First-principles data

Compound  Symmetry  System  Method  Remark  Result
Cd2PbGeO6  #146  -  PBEsol  -  mass density 8.271 g cm⁻³; average nearest-neighbor distance 2.002 Å; lattice constant a 5.493 Å; unit-cell parameter c 13.85 Å; Pb-site bond length averaged over the 6 nearest neighbours 2.191 Å
Ba3HfZrO7  I4mm  -  MACE-MPA-0 (machine-learned potential)  -  C44 52.92 GPa
Al4AsSb3  #8  (010) plane strained biaxially by +1.5%, remaining dimensions unchanged  PBE  -  calculated bandgap energy 0.61 eV
InAlPAs  Pmm2  -  GW (G0W0@PBE)  -  calculated bandgap energy 1.71 eV
purple gold (AuAl2)  -  +1% uniaxial strain parallel to [111]  EAM (force field)  without LO-TO splitting  highest-frequency Γ mode without LO–TO splitting 200 cm-1
Rb2PdF6  #225  -  GLLB-SC  -  calculated direct band gap 4.087 eV
MgSc2GeO6  #14  -  r2SCAN+D3(BJ)  -  mean clamped-ion dielectric constant 4.225; isotropically averaged refractive index n(λ → ∞) 2.055
Cu3HgC  Pm-3m  -  optB88-vdW  doubtful: it includes the strain energy of another functional's geometry  formation energy 0.33 eV per atom
In5P2As3  #160  biaxially strained by +0.75% in the (11-20) plane  PET-OMAD-S (machine-learned potential)  -  strain energy 1.016 meV/atom; half-trace of the in-plane stress tensor (compression negative) 0.806 GPa
wurtzite-derived orthorhombic ZnSnN2  #33  -  r2SCAN+SOC  -  mean atomic volume 13.5 Å^3/atom
InS  -  nanosheet, uniaxial strain of -1.6% in the sheet plane, transverse to the shortest primitive vector  HSE06  -  conduction band minimum below the vacuum level 4.24 eV
HfSnO4  #65  biaxially strained by +3% in the (001) plane  PBE  -  mean atomic volume 13.2 Å^3/atom